First-principles data

With r2SCAN+rVV10, we obtain for zinc beryllium sulfide (ZnBeS2) (I-42d) a crystallographic density Dx of 3.45 g/cm³, a decomposition energy ΔEd (compound minus competing phases) of 11 meV/atom and an energy of cohesion of 4.03 eV/atom.
With DFT-r2SCAN, we obtain for the Hf-Pt-Cd compound Hf6PtCd (F4_132) a crystallographic density Dx of 14.03 g/cm³, a decomposition energy ΔEd (compound minus competing phases) of 73 meV/atom, an energy of cohesion of 5.89 eV/atom and a density of states at the Fermi level of 0.92 per eV per atom.
With DFT-r2SCAN, we obtain for the Y-Pd-Pt compound Y4Pd7Pt8 (P4/m) a crystallographic density Dx of 13.43 g/cm³, a decomposition energy ΔEd (compound minus competing phases) of 92 meV/atom, an energy of cohesion of 5.52 eV/atom and a density of states at the Fermi level of 0.72 per eV per atom.
With DFT-r2SCAN, we obtain for the Mn-Co-Sn compound Mn2CoSn (Imm2) a crystallographic density Dx of 7.91 g/cm³, a decomposition energy ΔEd (compound minus competing phases) of 142 meV/atom, an energy of cohesion of 3.64 eV/atom and a density of states at the Fermi level of 0.56 per eV per atom.
Calculations on titanium tin antimonide (Ti2SnSb3) (Fmm2) with DFT-r2SCAN yield a crystallographic density Dx of 7.39 g/cm³, a decomposition energy ΔEd (compound minus competing phases) of 34 meV/atom, an energy of cohesion of 3.74 eV/atom and a density of states at the Fermi level of 0.58 per eV per atom.
Calculations on Sr3VO5 (P4212) with DFT-r2SCAN yield a crystallographic density Dx of 4.71 g/cm³, a decomposition energy ΔEd (compound minus competing phases) of 36 meV/atom and an energy of cohesion of 5.69 eV/atom.
With DFT-r2SCAN, we obtain for β-SnWO4 a crystallographic density Dx of 6.11 g/cm³, a decomposition energy ΔEd (compound minus competing phases) of 28 meV/atom and an energy of cohesion of 5.76 eV/atom.
With DFT-r2SCAN, we obtain for Sc3SiB4 (Pmmm) a crystallographic density Dx of 3.67 g/cm³, a decomposition energy ΔEd (compound minus competing phases) of 118 meV/atom, an energy of cohesion of 5.97 eV/atom and a density of states at the Fermi level of 0.31 per eV per atom.
With DFT-r2SCAN, we obtain for magnesium zirconium indium boride (MgZrInB3) (R-3m) a crystallographic density Dx of 5.52 g/cm³, a decomposition energy ΔEd (compound minus competing phases) of 47 meV/atom, an energy of cohesion of 5.29 eV/atom and a density of states at the Fermi level of 0.15 per eV per atom.
Calculations on indium aluminum fluoride (InAlF4) (Cc) with DFT-r2SCAN yield a crystallographic density Dx of 4.42 g/cm³, a decomposition energy ΔEd (compound minus competing phases) of 15 meV/atom and an energy of cohesion of 4.76 eV/atom.
Calculations on yttrium bismuth scandium oxide (Y2BiScO6) (R-3) with DFT-r2SCAN yield a crystallographic density Dx of 6.21 g/cm³, a decomposition energy ΔEd (compound minus competing phases) of 83 meV/atom and an energy of cohesion of 6.31 eV/atom.
Calculations on ferroelectric LiTaO3 (R3c) with r2SCAN+rVV10 yield a crystallographic density Dx of 7.53 g/cm³, a decomposition energy ΔEd (compound minus competing phases) of -38 meV/atom and an energy of cohesion of 6.66 eV/atom. As measured, it has a density of 7.45 g/cm³ (trigonal, single crystal, 298 K).
Calculations on the Ag-In compound Ag3In (P6_3/mmc) with DFT-r2SCAN yield a crystallographic density Dx of 9.92 g/cm³, a decomposition energy ΔEd (compound minus competing phases) of -2 meV/atom, an energy of cohesion of 2.81 eV/atom and a density of states at the Fermi level of 0.31 per eV per atom.
With DFT-r2SCAN, we obtain for the Pd-Au-Sn compound Pd5AuSn2 (Immm) a crystallographic density Dx of 12.18 g/cm³, a decomposition energy ΔEd (compound minus competing phases) of 26 meV/atom, an energy of cohesion of 4.23 eV/atom and a density of states at the Fermi level of 0.34 per eV per atom.
Calculations on the W-Al compound WAl2 (Immm) with DFT-r2SCAN yield a crystallographic density Dx of 8.73 g/cm³, an energy of cohesion of 5.10 eV/atom and a density of states at the Fermi level of 0.693 per eV per atom.
Calculations on iridium platinum silicide (IrPt3Si2) (P-4m2) with DFT-PBEsol yield a crystallographic density Dx of 15.38 g/cm³, a decomposition energy ΔEd (compound minus competing phases) of -33 meV/atom and a density of states at the Fermi level of 0.15 per eV per atom.
Calculations on Hf3Zr3Os4Tl3 (I4mm) with DFT-r2SCAN yield a crystallographic density Dx of 14.05 g/cm³, a decomposition energy ΔEd (compound minus competing phases) of 95 meV/atom, an energy of cohesion of 6.17 eV/atom and a density of states at the Fermi level of 0.36 per eV per atom.
Calculations on magnesium copper silicide (Mg2Cu3Si) (P4_132) with DFT-r2SCAN yield a crystallographic density Dx of 5.29 g/cm³, a decomposition energy ΔEd (compound minus competing phases) of 12 meV/atom, an energy of cohesion of 3.52 eV/atom and a density of states at the Fermi level of 0.22 per eV per atom.
Calculations on titanium carbide (Ti7C6) (R-3m) with DFT-r2SCAN yield a crystallographic density Dx of 4.77 g/cm³, a decomposition energy ΔEd (compound minus competing phases) of 68 meV/atom, an energy of cohesion of 6.96 eV/atom and a density of states at the Fermi level of 0.20 per eV per atom.
With vdW-DF-cx, we obtain for vacancy-ordered double perovskite Rb2PtI6 a crystallographic density Dx of 5.41 g/cm³ and a decomposition energy ΔEd (compound minus competing phases) of -48 meV/atom.
Calculations on cobalt iron silicide (Co2FeSi) (Cmcm) (no spin) with DFT-r2SCAN yield a crystallographic density Dx of 8.24 g/cm³, an energy of cohesion of 4.64 eV/atom and a density of states at the Fermi level of 0.955 per eV per atom.
Calculations on NaIn7As6Te2 (P-4m2) with DFT-r2SCAN yield a crystallographic density Dx of 5.17 g/cm³, a decomposition energy ΔEd (compound minus competing phases) of 11 meV/atom and an energy of cohesion of 2.94 eV/atom.
Calculations on rhodium zirconium telluride (RhZr2Te6) (C2/m) with DFT-r2SCAN yield a crystallographic density Dx of 6.27 g/cm³, a decomposition energy ΔEd (compound minus competing phases) of 59 meV/atom, an energy of cohesion of 4.19 eV/atom and a density of states at the Fermi level of 0.24 per eV per atom.
Calculations on GeS2 (P3_221) with r2SCAN+rVV10 yield a crystallographic density Dx of 2.15 g/cm³, a decomposition energy ΔEd (compound minus competing phases) of 66 meV/atom and an energy of cohesion of 3.74 eV/atom. In experiments on GeS2 (orthorhombic, Fdd2), the density is 2.94 g/cm³ (single crystal). In experiments on GeS2 (phase not stated), the cohesive energy is 3.63 eV per atom (heats of formation).